DFT results

| Crystal | Method | Remark | Result |
|---|---|---|---|
| CoPt(001)/ruthenium diselenide (100) interface | r2SCAN+rVV10 | - | d_min (film–substrate) 2.34 Å; dipole potential step across the interface -0.103 eV |
| bilayer with tungsten disulfide on top of In2Se3-tet | r2SCAN+rVV10 | - | binding energy per unit area 14.7 meV/Å^2; interfacial distance 3.46 Å; interlayer dipole step 0.00641 eV |
| I4/mmm In(101) on R-3m Sr3V2O8(0001) | r2SCAN+rVV10 with HSE06 band edges | this method failed a lab check: a barrier's change between two metals on one substrate | n-type SBH 1.70 eV; p-type SBH 3.53 eV |
| P63/mmc AgCoO2(10-10) on F-43m AlAs(110) | r2SCAN+rVV10 with HSE06 band edges | - | valence-band edge of AgCoO2 above that of AlAs -1.02 eV; conduction-band edge of AgCoO2 above that of AlAs -0.201 eV |
| silver(100)/zinc indium telluride (100) interface | r2SCAN+rVV10 | this method failed a lab check: work of separation | interface separation energy 0.750 J/m2 |
| Na4OI2(001)/gold(I) bromide (001) interface | r2SCAN+rVV10 | - | interface separation energy 0.158 J/m2; d_min (film–substrate) 3.51 Å; dipole potential step across the interface -0.0587 eV |
| ZnxCd1−xTe (x = 0.125)/MgS1−xTex (x = 0.6875) heterojunction grown on Zn0.25Cd0.75Te(001) | HSE06 + SOC | - | conduction-band edge of MgS0.3125Te0.6875 above that of Zn0.125Cd0.875Te 0.691 eV; valence-band edge of Zn0.125Cd0.875Te above that of MgS0.3125Te0.6875 0.644 eV; theoretical band gap E_g of Zn0.125Cd0.875Te 1.30 eV; theoretical band gap E_g of MgS0.3125Te0.6875 2.64 eV |
| potassium oxide (111) deposited on sodium chloride (100) | r2SCAN+rVV10 with HSE06 band edges | - | valence-band edge of K2O above that of NaCl 3.60 eV; conduction-band edge of K2O above that of NaCl 0.134 eV |